Calculated properties

Task: estimate the r²SCAN result for Rh2MnPb in Fm-3m.
Answer: reaction energy ΔE_rxn for loss of manganese as a solid 0.79 eV per Mn atom